According to DD-RSH-CAM, a substitutional palladium impurity at the zirconium site (Pd_Zr) in HfZrO4 [No. 2] (ordered alloy) has a distance between Pd and its nearest neighbor O in the -3 charge state of 2.09 Å, an off-center distance of the Pd dopant, charge state -3 of 0.72 Å, a distance between Pd and its nearest neighbor O in the -4 charge state of 1.95 Å and an off-center distance of the Pd dopant, charge state -4 of 1.26 Å.